When Ni on Hf's site in free-standing monolayer 1T-HfS2 is calculated with rev-vdW-DF2 (remark: a lower bound, as the guest's own compounds aren't counted; not checked against measurements), the formation energy in charge state 0, Hf-rich conditions, with Ni in equilibrium with fcc Ni is 5.20 eV and the formation energy in charge state 0, S-rich conditions, with Ni in equilibrium with fcc Ni is 0.48 eV.
We ran PBE0-D3(BJ) on the gas-phase reaction HfCl3(NEt2) → HfHCl3 + EtN=CHMe (remark: not checked against measurements; the saddle lies below the separated products) and found that its enthalpy of activation, ΔH‡, at T = 298 K for one step is 169.8 kJ mol⁻¹ and its entropy of activation at 298 K and 1 bar (one step) is -14 J/(mol K).
When the reaction RuO4 → RuO3* + O* at a full inhibitor layer of hexanethiol (bound by HexSH → C6H13S* + ½ H2; 5.7 per nm²) on clean (0001) surface of ruthenium (1.57 nm² surface unit cell, gas-phase pressure of 10 Pa) is calculated with transition-state theory on r2SCAN+rVV10 (remark: not checked against measurements; each molecule is taken to wait as the bound ion; from a constrained structure, not a true saddle; other bonds change too; the adsorbed precursor is ionized, so this holds only at about one per cell; the inhibitors move aside, over an unknown barrier; the top may be a constrained point on the way into the layer; with estimated vibrations), the log10 of the net turnover frequency in s⁻¹ at 150 °C, neglecting competing reactions is 0.6, the log10 of the net turnover frequency in s⁻¹ at 250 °C, neglecting competing reactions is 1.4 and the log10 of the net turnover frequency in s⁻¹ at 350 °C, neglecting competing reactions is 1.3.
We ran ωB97M-V//r2SCAN+rVV10 on the reaction O-H* + MoO2Cl2 → O-MoO2Cl* + HCl at a full inhibitor layer of acetic acid (bound by AcOH + OH* → C2H3O2* + H2O; 3.9 per nm²), less one molecule per cell, on amorphous Ta2O5 with 4.7 OH per nm² (1.27 nm² cell) (remark: not checked against measurements; one patch of a glass that a learned potential made; other bonds change too; the slab has a lower form) and found that its reaction energy to the adsorbed products, relative to the separated reactants is -1.06 eV and its E(separated products) − E(separated reactants) is -0.67 eV.